| crystal | space group | system | theory | remark | result |
|---|---|---|---|---|---|
| Cd<sub>5</sub>MgS<sub>4</sub>Te<sub>2</sub> | P3m1 | - | TPSSh | - | computed widest gap near the Fermi level 0.732 eV; computed gap between filled and empty levels 0.732 eV |
| eta-Ti3N2 | R-3m | - | PBEsol | - | volume 11 Å³ per atom |
| Cu<sub>4</sub>Pt<sub>3</sub> (100) surface | C2/m | film 5.2 angstroms in thickness | MGGAC | - | work function 4.8 eV |
| AuTi<sub>3</sub>C | Pm-3m | O substitutional on C, on 1 of 8 sublattice sites | HSE06 | doubtful | substitution energy -3.0 eV |
| Hf2TiNi | P4/mmm | - | PBEsol | - | elastic Debye temperature 281.3 K |
| cubic UO<sub>2</sub> | - | neutral O interstitial, supercell size: 24 atoms | LDA+U | doubtful | density of states within about 0.4 eV of the Fermi level 0.597 states/eV per atom; spin polarisation near the Fermi level 100 % |
| ZnBeS<sub>2</sub> | I-42d | Cu substitutional on Zn, on 1 of 8 sublattice sites | MS-B86bl | doubtful | net spin moment of the cell 0.997 μB |
| TaKO<sub>3</sub> | C2/m | neutral vacant O site (site 2 of 3), pure-element reservoirs, 30-atom supercell | r2SCAN | - | formation energy 6.8 eV |